Simulation summary

Cl transfer to the surface (Nb(CH$_{3}$)$_{3}$Cl$_{2}$* → Nb(CH$_{3}$)$_{3}$Cl* + Cl*) on the Si-terminated NbSi$_{2}$(10$\bar{1}$2) slab with a preadsorbed I layer of 5.2 atoms nm⁻², 1.53 nm² of surface per periodic cell
functional: RPBE//rev-vdW-DF2
remark: the surface itself rearranges; the layer rearranges into a higher form than its reference, and a lower one may exist; the reactant is unbound in this method, so this means little
E$_{TS}$ − E$_{IS}$, with the adsorbed reactant as initial state: 3.73 eV

reaction ScCp2Cl* → ScCp2* + Cl* on Al/Sc-terminated Al3Sc(111) precovered with 3.4 CH3CH(CH2)CH3 per nm², 2.03 nm² of surface per periodic cell
functional: r²SCAN+rVV10//rev-vdW-DF2
remark: the same calculation in rev-vdW-DF2 missed its lab check on clean surfaces' barriers; the barrier may be too high, as the path starts above the reactants' lowest state
E$_{TS}$ − E$_{IS}$, with the adsorbed reactant as initial state: 1.52 eV
saddle-point energy with respect to the gaseous reactant: 0.94 eV

CH$_{3}$OH(a) → CH$_{3}$(a) + OH(a) on fluorine-precovered rhodium (111) at 11.9 F nm⁻², 1.01 nm² of surface per periodic cell
functional: RPBE//rev-vdW-DF2
E$_{TS}$ − E$_{IS}$, with the adsorbed reactant as initial state: 3.18 eV
reverse barrier referenced to the products adsorbed separately: 1.70 eV
saddle-point energy with respect to the gaseous reactant: 2.73 eV
transition-state destabilization relative to the clean surface, both energies referenced to the gas (positive = less stable): 0.76 eV

Ni(iPr-amd)2(ads) → Ni(CH$_{3}$CH(CH$_{2}$)NC(CH$_{3}$)NCH(CH$_{3}$)CH$_{3}$)(iPr-amd)(ads) + H(ads) on C$_{2}$H$_{5}$-precovered (4.9 per nm²) Al/Ni-terminated NiAl(110), 1.64 nm² cell, iPr-amd: N,N'-diisopropylacetamidinate
functional: RPBE//rev-vdW-DF2
remark: the barrier may be too high, as the path starts above the reactants' lowest state; the reactant is unbound in this method, so this means little
E$_{TS}$ − E$_{IS}$, with the adsorbed reactant as initial state: 3.41 eV

AlClI$_{2}$* → AlI$_{2}$* + Cl* step on a θ-CuAl$_{2}$(101) slab with mixed Al/Cu termination
functional: RPBE//rev-vdW-DF2
E$_{TS}$ − E$_{IS}$, with the adsorbed reactant as initial state: 0.18 eV
saddle-point energy with respect to the gaseous reactant: -0.75 eV

the reaction CH2C(O)CHC(CH)O* → CH2CCHC(CH)O* + O* on Al/Ru-terminated RuAl(110)
functional: rev-vdW-DF2
remark: this method missed its lab check
E$_{TS}$ − E$_{IS}$, with the adsorbed reactant as initial state: 0.85 eV

H$_{2}$* -> 2 H* on Al-terminated Ni$_{2}$Al$_{3}$(10$\bar{1}$1)
functional: r²SCAN+rVV10//rev-vdW-DF2
remark: the same calculation in rev-vdW-DF2 missed its lab check
E$_{TS}$ − E$_{IS}$, with the adsorbed reactant as initial state: 0.27 eV
saddle-point energy with respect to the gaseous reactant: 0.22 eV

elementary step *MoOCl → *MoCl + *O on tetragonal-phase MoSi$_{2}$(110) with mixed Mo/Si termination
functional: rev-vdW-DF2
remark: this method missed its lab check; the saddle has no imaginary mode on a rigid slab
E$_{TS}$ − E$_{IS}$, with the adsorbed reactant as initial state: 1.35 eV

*HCHO → *HCO + *H on PF$_{3}$*-precovered Ru(0001), 2.9 PF$_{3}$* nm⁻², 1.02 nm² of surface per periodic cell
functional: RPBE//rev-vdW-DF2
E$_{TS}$ − E$_{IS}$, with the adsorbed reactant as initial state: 0.21 eV
reverse barrier referenced to the products adsorbed separately: 0.54 eV
transition-state destabilization relative to the clean surface, both energies referenced to the gas (positive = less stable): 0.14 eV

reaction Ir(hfac)(CO)2* → Ir(CO)2* + hfac* on Ir(111) precovered with 5.6 CO per nm², 1.61 nm² cell, hfac: hexafluoroacetylacetonate
functional: r²SCAN+rVV10//rev-vdW-DF2
remark: the same calculation in rev-vdW-DF2 missed its lab check on clean surfaces' barriers; DFT didn't follow the whole path
E$_{TS}$ − E$_{IS}$, with the adsorbed reactant as initial state: 0.57 eV
saddle-point energy with respect to the gaseous reactant: -1.83 eV

reaction SiHCl$_{3}$* → SiHCl$_{2}$* + Cl* on Si-terminated CoSi$_{2}$(111) precovered with 3.4 (EtCp) per nm², 1.49 nm² of surface per periodic cell
functional: rev-vdW-DF2
remark: this method missed its lab check on clean surfaces' barriers; the layer has a lower arrangement that the search missed; the barrier may be too high, as the path starts above the reactants' lowest state; the barrier may be too low, as DFT didn't follow the whole path
E$_{TS}$ − E$_{IS}$, with the adsorbed reactant as initial state: 1.87 eV
saddle-point energy with respect to the gaseous reactant: 1.46 eV

*CH$_{3}$CH$_{2}$OH → *CH$_{2}$CH$_{2}$OH + *H on CO*-precovered Mo(110), 10.7 CO* nm⁻², 1.12 nm² of surface per periodic cell
functional: rev-vdW-DF2
remark: this method missed its lab check on clean surfaces' barriers; the barrier may be too high, as the path starts above the reactants' lowest state
E$_{TS}$ − E$_{IS}$, with the adsorbed reactant as initial state: 1.14 eV
reverse barrier referenced to the products adsorbed separately: 0.94 eV
saddle-point energy with respect to the gaseous reactant: 0.65 eV
transition-state destabilization relative to the clean surface, both energies referenced to the gas (positive = less stable): 0.94 eV